First-principles data

| compound | symmetry | system | theory | birefringence at 10600 nm |
|---|---|---|---|---|
| ZrRhAs | #216 | wavelength: 10600 | crystal optics for second-harmonic generation (r2SCAN's bands, shifted to HSE06's gap) | 0.000 |